DFT results

Task: estimate the r2SCAN+rVV10 result for a parallel bilayer of CdI2-type ZnBr2 on SnSe2 in AbC BcA stacking (sites lettered from the bottom, anions in capitals, strained to a common lattice) (remark: not checked against measurements; rough, as the fitted sliding curve is poor).
Answer: interlayer shear mode of rigid layers 12.8 cm-1